Computed values

According to MACE-MPA-0 (machine-learned potential), Ta₃WN₄ [Imm2] has an enthalpy of formation of -0.87 eV per atom.
At the PET-MAD-S 1.6 (machine-learned potential) level, the (101) surface of Th2Al [I4/mcm] (13.5 Å film) shows a γ_surf of 1.26 J m-2.
Experiment gives ZrN (Fm-3m) a work function of 3.9 eV. At the PBEsol level, the (110) surface of rock-salt ZrN [Fm-3m] (6.4 Å film) shows an electron work function of 3.03 eV.
According to PBE+D3, C incorporated on the N sublattice (CN) in willemite-II Si₃N₄ (dopant: C, 12.5%) (remark: doubtful) has a total magnetization of the cell of 0.200 Bohr magnetons and a highest spin moment of any atom of 0.072 Bohr magnetons.
According to PBEsol, HfSnS₂Se₂ [Cm] has an enthalpy of formation of -0.87 eV per atom.
At the LDA level, rock-salt HfN [Fm-3m] shows a DOS within ~0.2 eV of E_F of 0.298 states/eV per atom and a Fermi velocity averaged over the Fermi surface of 11.11 10⁵ m/s.
At the PET-OMat-S+D3(BJ) (machine-learned potential) level, BiSb₃Te₆ [Pm] shows a cell volume per atom of 32.5 A^3/atom.
At the PBEsol level, Ge₅SiN₈ [F4̄3m] shows a length of lattice vector a of 8.168 Å.